First-principles data

Crystal, System, Theory, Mean bond length of molybdenum atoms [angstrom]
polar Pca2₁ phase of ZrO2 with 6.25 cat.% La and 3.12 cat.% Mo, "zero external stress, random alloy modelled by one Zr29La2MoO64 SQS", r2SCAN+rVV10, 1.927